Calculated properties

crystal & space group & system & method & remark & result \\
\hline
HfO2 & Pca21 & interstitial palladium atom, in the lowest form on its migration path & GGA-PBEsol & not checked against measurements & V_rel (q = 0) 14.8 Å3 \\
substitutional nitrogen impurity (N_O) in amorphous InGaZnO4 & - & at an O site originally bonded to Zn at 1.91 Å, In at 2.09 Å, In at 2.18 Å, In at 2.27 Å & HSE06 hybrid DFT & a learned potential made the glass; not checked against measurements, and a related check on crystals missed; a single hole may be bound too weakly; one site in one model & donor level (+1/0) below E_c 1.76 eV; acceptor level (0/-1) below E_c 1.22 eV; donor level (+1/0) above E_v 0.89 eV; acceptor level (0/-1) above E_v 1.43 eV \\